Calculated properties

Crystal & Space group & Method & Remark & Result \\
\hline
ordered Ge$_{0.25}$Sn$_{0.75}$Te$_{0.75}$Se$_{0.25}$ & Amm2 & r²SCAN & - & ΔH$_f$ -0.2 eV/atom \\
cubic LiZnSb & - & DFT-LDA & - & calculated minimum direct band gap 0.867 eV \\
FrCsPtH$_2$ & Cmcm & MS2 & - & calculated band-gap energy 1.5 eV \\
ZrPdNiSi$_2$ & I$\bar{4}$m2 & RPA@PBEsol & doubtful: it includes the strain energy of another functional's geometry & ΔH$_f$ -0.8 eV/atom \\
RbNa$_2$H$_3$ & Immm & GGA-PBEsol & without LO-TO splitting & highest-frequency Γ mode without LO–TO splitting 893 cm⁻¹ \\
W$_2$MoS$_3$Se$_3$ & Cm & r²SCAN+D3(BJ) & - & orientationally averaged effective hole mass (harmonic average) 0.757 m_e \\
RuNiGe$_2$ & P4/mmm & GGA-PBEsol & - & ρ × λ (directional average) 10.61 10⁻¹⁶ Ω m²; in-plane ρλ product 9.625 10⁻¹⁶ Ω m²; c-axis resistivity–mean free path product 13.36 10⁻¹⁶ Ω m²; Poisson's ratio (Voigt–Reuss–Hill average) 0.388; polycrystalline longitudinal elastic wave velocity v$_l$ 5.130 km/s; v$_t$ (polycrystal) 2.192 km/s \\
RbCaSbI$_6$ & P312 & DD-r²SCANH & - & calculated minimum direct band gap 4.148 eV \\